* LaNi2P2 in I4/mmm: WC density of states within about 0.2 eV of the Fermi level 0.376 states/eV per atom
* Ca2PdAu in Fm-3m: HSE12s density of states within about 0.2 eV of the Fermi level 0.326 states/eV per atom, mean Fermi velocity 9.134 10⁵ m/s
* L12 Pt3Ag in Pm-3m, #221, under uniaxial strain of -1.6% in the [001] direction: hybrid DFT (HSE06) (remark: doubtful) density of states within about 0.2 eV of the Fermi level 0.638 states/eV per atom
* Pd4Sn in Cmmm, #65: r²SCAN+rVV10 density of states within about 0.2 eV of the Fermi level 0.469 states/eV per atom
* AuAl in P213, on the lattice of PtAl: r²SCAN-L density of states within about 0.2 eV of the Fermi level 0.180 states/eV per atom
* Sc3AlO in Pm-3m, #221: r²SCAN+rVV10 density of states within about 0.2 eV of the Fermi level 0.646 states/eV per atom, Drude plasma energy (mean over directions) 3.746 eV, resistivity times mean free path, ρλ (mean over directions) 13.29 10⁻¹⁶ Ω m²
* ordered Ge0.5Si2.5C in P3m1, #156: AM05 density of states within about 0.2 eV of the Fermi level 0.260 states/eV per atom
* InAl4N2Sb3 in R3m: PBEsol+D3(BJ) (remark: doubtful) density of states within about 0.2 eV of the Fermi level 0.252 states/eV per atom
* TiPdPtGa in F-43m, #216, keeping the TiPdNiGa lattice: r²SCAN+SOC density of states within about 0.2 eV of the Fermi level 0.670 states/eV per atom
* TaNi5 in F-43m, #216, under uniaxial strain of +2.4% in the [111] direction: HSEsol density of states within about 0.2 eV of the Fermi level 0.436 states/eV per atom, energy relative to the unstrained cell 4.858 meV/atom, uniaxial stress, positive in tension 6.627 GPa
* Pt2CuIn in Cmmm, #65: DFT-PBEsol density of states within about 0.2 eV of the Fermi level 0.307 states/eV per atom, mean Fermi velocity 7.876 10⁵ m/s, shear modulus (Hill average) 64.29 GPa, Young's modulus (Hill average) 173.7 GPa, Drude plasma energy (mean over directions) 6.053 eV, resistivity times mean free path, ρλ (mean over directions) 11.44 10⁻¹⁶ Ω m²
* Nb2AlN in R-3m, #166: DFT (r2SCAN) density of states within about 0.2 eV of the Fermi level 0.633 states/eV per atom, mean Fermi velocity 2.783 10⁵ m/s, Drude plasma energy (mean over directions) 3.618 eV, Drude plasma energy (in the basal plane) 4.153 eV, Drude plasma energy (along c) 2.187 eV, resistivity times mean free path, ρλ (mean over directions) 13.95 10⁻¹⁶ Ω m²
* MgAgSe2O6 in C2/m: hybrid DFT (HSE06) density of states within about 0.2 eV of the Fermi level 0.166 states/eV per atom
* MoPt3 in I4/mmm, #139: DFT-PBEsol density of states within about 0.2 eV of the Fermi level 0.771 states/eV per atom, mean Fermi velocity 4.266 10⁵ m/s, Drude plasma energy (mean over directions) 5.305 eV, Drude plasma energy (in the basal plane) 5.846 eV, Drude plasma energy (along c) 4.010 eV, resistivity times mean free path, ρλ (mean over directions) 8.803 10⁻¹⁶ Ω m²
* Pt7Ni in Fm-3m, +2% biaxial strain in the (001) plane, other dimensions held: DFT-PBEsol density of states within about 0.2 eV of the Fermi level 1.748 states/eV per atom, spin polarisation near the Fermi level -26.58 %, largest spin moment on one atom 0.946 μB, energy relative to the unstrained cell 20.50 meV/atom, mean in-plane stress, positive in tension 10.53 GPa
* CaIrAl4Si2 in P4/mmm, #123: HISS+SOC density of states within about 0.2 eV of the Fermi level 0.152 states/eV per atom
* NiIr3 in Pm-3m, #221: DFT-PBEsol (remark: doubtful) density of states within about 0.2 eV of the Fermi level 1.438 states/eV per atom
* RhNiCuGa in F-43m, #216: DFT-PBEsol density of states within about 0.2 eV of the Fermi level 0.355 states/eV per atom, mean Fermi velocity 4.957 10⁵ m/s, shear modulus (Hill average) 68.58 GPa, Young's modulus (Hill average) 185.1 GPa, elastic constant C11 248.7 GPa, elastic constant C12 183.7 GPa
* YAl2Si2 in C2/m, #12: DFT-PBEsol density of states within about 0.2 eV of the Fermi level 0.574 states/eV per atom, Drude plasma energy (mean over directions) 6.446 eV, resistivity times mean free path, ρλ (mean over directions) 8.726 10⁻¹⁶ Ω m²
* MgAuZn2Se4 in I-42m, #121, +2.4% biaxial (001) strain at constant perpendicular cell length: DFT (r2SCAN) density of states within about 0.2 eV of the Fermi level 0.667 states/eV per atom, energy relative to the unstrained cell 10.01 meV/atom, mean in-plane stress, positive in tension 2.564 GPa
* Sc2Sn in P6_3/mmc, #194: DFT (r2SCAN) density of states within about 0.2 eV of the Fermi level 1.424 states/eV per atom
* D03 Cu3Al: AM05 density of states within about 0.2 eV of the Fermi level 0.264 states/eV per atom, mean Fermi velocity 11.88 10⁵ m/s
* Heusler FeCo2Ge in Fm-3m, #225: DFT-PBEsol density of states within about 0.2 eV of the Fermi level 1.189 states/eV per atom, mean Fermi velocity 2.059 10⁵ m/s, spin polarisation near the Fermi level -68.16 %, largest spin moment on one atom 2.792 μB
* Hf3CO2 in I4/mmm, #139, keeping the Hf3CN2 lattice: rSCAN density of states within about 0.2 eV of the Fermi level 0.330 states/eV per atom